Calculated properties

Task: estimate the ωB97M-V//ωB97X-D3(BJ) result for gaseous Fe(CO)3(SMe2) (name: tricarbonyl(dimethyl sulfide)iron) (remark: not checked against measurements; a ground state's spin is unsure).
Answer: vertical ionization energy 6.86 eV, adiabatic ionization energy 6.30 eV and electron affinity E(optimized neutral) − E(optimized anion) 1.01 eV

Q: What does PBE0-D3(BJ)//ωB97X-D3(BJ) give for gaseous GeH2(NMe3) (name: dihydrido(trimethylamine)germanium) (remark: not checked against measurements)?
A: The vertical ionization energy is 7.46 eV, the adiabatic ionization energy is 6.87 eV, the EA (adiabatic, anion made up of loosely associated fragments) is 0.14 eV and the anion VDE (anion is a weakly bound complex of fragments) is 1.32 eV.

Task: estimate the ωB97M-V//ωB97X-D3(BJ) result for gaseous AsHI (name: hydridoiodoarsenic) (remark: not checked against measurements).
Answer: vertical ionization energy 8.56 eV, adiabatic ionization energy 8.51 eV and electron affinity E(optimized neutral) − E(optimized anion) 1.73 eV

Q: What does B2GP-PLYP-D3(BJ)//ωB97X-D3(BJ) give for gaseous MoCl3(NCMe) (name: (acetonitrile)trichloromolybdenum) (remark: not checked against measurements)?
A: The vertical ionization energy is 7.71 eV, the adiabatic ionization energy is 6.84 eV, the electron affinity at the fixed neutral geometry is 1.25 eV, the electron affinity E(optimized neutral) − E(optimized anion) is 2.21 eV and the anion VDE is 2.78 eV.

Q: What does r2SCAN-D4//ωB97X-D3(BJ) give for gaseous COCl2 (name: carbonyl chloride) (remark: this method's mean absolute error is over its lab check's limit)?
A: The vertical ionization energy is 11.33 eV.

Q: What does ωB97M-V//ωB97X-D3(BJ) give for gaseous BO2 (name: boron dioxide) (remark: not checked against measurements)?
A: The vertical ionization energy is 13.03 eV, the adiabatic ionization energy is 12.98 eV, the electron affinity at the fixed neutral geometry is 4.44 eV and the anion VDE is 4.44 eV.

Task: estimate the CCSD(T)//ωB97X-D3(BJ) result for gaseous P(iPr)Cl2 (name: dichloro(isopropyl)phosphine).
Answer: vertical ionization energy 9.46 eV

Q: What does r2SCAN-D4//ωB97X-D3(BJ) give for gaseous TaCl4(OPh) (name: tetrachloro(phenoxo)tantalum) (remark: not checked against measurements)?
A: The vertical ionization energy is 8.80 eV, the adiabatic ionization energy is 8.27 eV, the electron affinity at the fixed neutral geometry is 1.48 eV, the electron affinity E(optimized neutral) − E(optimized anion) is 2.00 eV and the anion VDE is 2.31 eV.

Q: What does PBE0-D3(BJ)//ωB97X-D3(BJ) give for gaseous Ta(NEt)H3 (name: (ethylimido)trihydridotantalum) (remark: not checked against measurements)?
A: The vertical ionization energy is 9.57 eV, the adiabatic ionization energy is 9.13 eV, the electron affinity at the fixed neutral geometry is 0.45 eV, the electron affinity E(optimized neutral) − E(optimized anion) is 0.68 eV and the anion VDE is 1.03 eV.

Task: estimate the CCSD(T)//ωB97X-D3(BJ) result for gaseous Ge(OH) (name: hydroxogermanium) (remark: not checked against measurements).
Answer: vertical ionization energy 7.13 eV, adiabatic ionization energy 6.87 eV, electron affinity at the fixed neutral geometry 0.50 eV, electron affinity E(optimized neutral) − E(optimized anion) 0.61 eV and anion VDE 0.72 eV

Q: What does r2SCAN-D4//ωB97X-D3(BJ) give for gaseous (CH2SiH2)2 (name: 1,3-disilacyclobutane) (remark: this method's mean absolute error is over its lab check's limit)?
A: The vertical ionization energy is 9.44 eV.

Task: estimate the ωB97M-V//ωB97X-D3(BJ) result for gaseous AlMe2(NiPr2) (name: (diisopropylamido)dimethylaluminium).
Answer: vertical ionization energy 7.83 eV

Task: estimate the r2SCAN-D4//ωB97X-D3(BJ) result for gaseous ZrF(OH)2 (name: fluorodihydroxozirconium) (remark: not checked against measurements).
Answer: vertical ionization energy 7.04 eV, adiabatic ionization energy 6.79 eV, electron affinity at the fixed neutral geometry 0.24 eV, electron affinity E(optimized neutral) − E(optimized anion) 0.37 eV and anion VDE 0.62 eV

Q: What does CCSD(T)//ωB97X-D3(BJ) give for gaseous Se(OH)(OiPr) (name: hydroxo(isopropoxo)selenium) (remark: not checked against measurements)?
A: The vertical ionization energy is 8.73 eV, the electron affinity E(optimized neutral) − E(optimized anion) is 0.72 eV and the anion VDE is 2.70 eV.

Q: What does ωB97M-V//ωB97X-D3(BJ) give for gaseous AlH(NEt2) (name: (diethylamido)hydridoaluminium) (remark: not checked against measurements)?
A: The vertical ionization energy is 7.13 eV, the adiabatic ionization energy is 5.91 eV, the electron affinity at the fixed neutral geometry is 0.65 eV, the electron affinity E(optimized neutral) − E(optimized anion) is 1.17 eV and the anion VDE is 1.43 eV.

Q: What does ωB97M-V//ωB97X-D3(BJ) give for gaseous PbBr2 (name: lead dibromide) (remark: not checked against measurements)?
A: The vertical ionization energy is 9.75 eV, the adiabatic ionization energy is 9.34 eV, the electron affinity at the fixed neutral geometry is 1.64 eV, the electron affinity E(optimized neutral) − E(optimized anion) is 1.89 eV and the anion VDE is 2.03 eV.